Simulation summary

When Hf4CN (space group I-4m2) is calculated with r2SCAN meta-GGA, the formation energy is -1.04 eV per atom.
When AgHg2AlTe4 (space group I-42m) is calculated with evGW0@r²SCAN, the calculated direct band gap is 0.901 eV.
We ran LC-ωPBE+SOC on Sr2PdTeO6 (space group C2/m) and found that its calculated direct band gap is 8.916 eV.
We ran GGA-PBEsol on Mg₂ZnO₃ (space group P6̄m2) (+2% biaxial strain in the (0001) plane) and found that its volume is 11.4 Å3/atom.
We ran r²SCAN+D3(BJ) on GaS (space group R3m) (+1.5% biaxial strain in the (0001) plane) and found that its E_strain is 4.201 meV atom⁻¹ and its avg. in-plane stress (+ = tension) is 2.159 GPa.
We ran mTASK on Pb₃SnSTe₃ (space group R3m) and found that its directionally averaged hole effective mass (harmonic mean) is 0.148 m_0.
When Nb3Sb (space group Pm-3n) is calculated with HSE06 hybrid DFT, the near-Fermi-level density of states (DOS, window half-width ≈ 0.2 eV) is 0.235 states/eV per atom.
We ran r²SCAN+D4+SOC on Sr₂Ca₂SbBiO (space group I4mm) (+2% uniaxial strain along [001]) and found that its E_strain is 2.466 meV atom⁻¹ and its uniaxial tensile stress (negative in compression) is 1.363 GPa.